Within PBEsol, tetragonal ordered W0.125Mo0.875 [I4/mmm] is found to have a bulk modulus of 285 GPa.

Within PBEsol, trigonal La3Te2S [P-3m1] is found to have a theoretical band gap of 0.0 eV.

orthorhombic Ba3CaBiTe2Br [Immm] was studied in PET-OMat-S (machine-learned potential), where its bulk modulus equals 26 GPa.

monoclinic CaGe3S4 [Pm] (biaxial ε∥ = +1.2%, (010) plane) was studied in HSE06, where its theoretical smallest direct gap equals 1.141 eV.